Task: estimate the SCAN+rVV10 result for tantalum tungsten molybdenum sulfide (TaWMo$_{2}$S$_{8}$) (space group P3m1, No. 156).
Answer: density of states within about 0.4 eV of the Fermi level 0.178 states/eV per atom

Q: What does r2SCAN give for hafnium aluminum carbide (HfAlC$_{2}$) (space group P4/mmm, No. 123) (uniaxial strain ε = -2.4% along [001])?
A: The volume is 11.3 Å³ per atom.

Q: What does PBEsol give for CoIrGe2Si2 (space group R-3m)?
A: The lowest optical phonon at the zone centre (negative if imaginary) is 87.92 cm⁻¹.

Q: What does LDA give for VGa intermetallic (space group Cmcm, No. 63)?
A: The volume is 13.4 Å³ per atom.

Q: What does MN15-L give for CaLa intermetallic (space group P-6m2, No. 187)?
A: The density of states within about 0.2 eV of the Fermi level is 1.603 states/eV per atom and the mean Fermi velocity is 2.511 10⁵ m/s.

Task: estimate the r2SCAN+rVV10 result for Zr$_{2}$Ni$_{2}$GeSi (space group P4mm, No. 99) (lattice parameters set to Nb$_{2}$Ni$_{2}$GeSi values).
Answer: density of states within about 0.2 eV of the Fermi level 0.558 states/eV per atom

Q: What does SevenNet-0 (machine-learned potential) give for zinc bismuth tin oxide (ZnBi$_{2}$SnO$_{6}$) (space group R3, No. 146)?
A: The shear modulus (Hill average) is 27.00 GPa, the Young's modulus (Hill average) is 73.14 GPa, the elastic constant C11 is 165.2 GPa, the elastic constant C12 is 103.2 GPa, the elastic constant C13 is 40.37 GPa and the elastic constant C33 is 104.4 GPa.

Task: estimate the PET-OMat-S (machine-learned potential) result for Sn$_{4}$AsSbBr$_{2}$ (space group P2/m, No. 10) (lattice parameters set to Pb$_{4}$AsSbBr$_{2}$ values) (remark: without LO-TO splitting).
Answer: top optical phonon 124 cm⁻¹